Simulation summary

formula	method	remark	result
titanium diantimonide (112) on a sodium bismuthate (0001) substrate	r²SCAN+rVV10	this method failed a lab check: work of separation	work per unit area to separate the interface into two free surfaces 3.66 J m-2
nickel(II) sulfide (11-20) on a zinc cyanamide (110) substrate	r²SCAN+rVV10	this method failed a lab check: work of separation	work per unit area to separate the interface into two free surfaces 0.52 J m-2
iridium monosilicide (011) on a beryllium (10-10) substrate	r²SCAN+rVV10	-	work per unit area to separate the interface into two free surfaces 3.20 J m-2; minimum interfacial distance 2.21 Å; ΔΦ (IrSi relative to Be) 0.29 eV
iridium oxide (101) on a magnesium metavanadate (001) substrate	r²SCAN+rVV10	this method failed a lab check: work of separation	work per unit area to separate the interface into two free surfaces 1.63 J m-2
niobium pentoxide (100) on a barium orthovanadate (0001) substrate	r²SCAN+rVV10	-	work per unit area to separate the interface into two free surfaces 0.69 J m-2; minimum interfacial distance 2.03 Å; potential step due to the interface dipole 2.45 eV
C2/m NbSb2(001) on C2/m Ni3Sn4(20-1)	r²SCAN+rVV10	-	work per unit area to separate the interface into two free surfaces 2.41 J m-2; minimum interfacial distance 2.48 Å; ΔΦ (NbSb2 relative to Ni3Sn4) -0.66 eV
aluminum arsenide (110) on a Ba3As14 (010) substrate	r²SCAN+rVV10	-	work per unit area to separate the interface into two free surfaces 0.52 J m-2; minimum interfacial distance 2.42 Å; potential step due to the interface dipole -0.10 eV
molybdenum (100) on a SrCeN2 (10-14) substrate	r²SCAN+rVV10	this method failed a lab check: work of separation	work per unit area to separate the interface into two free surfaces 2.46 J m-2